Within evGW@r²SCAN, wurtzite-derived Mg2SbN3 [Cmc21] is found to have a computed VBM–CBM gap of 3.2 eV.